Computed values

CuCo$_{4}$InSe$_{8}$ (space group F-43m, no. 216) / r2SCAN meta-GGA / square root of the per-axis mean-square displacement (MSD) of Cu at 298 K 0.106 angstrom / square root of the per-axis mean-square displacement (MSD) of Co at 298 K 0.070 angstrom / square root of the per-axis mean-square displacement (MSD) of In at 298 K 0.084 angstrom / square root of the per-axis mean-square displacement (MSD) of Se at 298 K 0.076 angstrom